Simulation summary

According to r²SCAN+rVV10, the reaction CF3C2H4SH → C3H4F3S* + H* (by S-H scission, with the H going to the surface's N) on clean (100) surface of TiN (supercell area of 1.16 nm²) has an atoms-in-molecules (AIM) charge of the reacting Ti atom at the transition state of 1.85 e, an atoms-in-molecules (AIM) charge of the reacting N atom at the transition state of -1.75 e, an atoms-in-molecules (AIM) charge of the reacting S atom at the transition state of -0.36 e and an atoms-in-molecules (AIM) charge of the reacting H atom at the transition state of 0.26 e. According to r²SCAN+rVV10, the etch step Cl2(g) → Cl (on 1 O) + Cl (on 1 Ti) (Cl2 breaking its Cl-Cl bond) on bare anatase TiO2(101) (1.16 nm² cell) has an atomic charge of the reacting Ti atom at the transition state from Bader analysis of 2.32 e and an atomic charge of the reacting O atom at the transition state from Bader analysis of -0.93 e.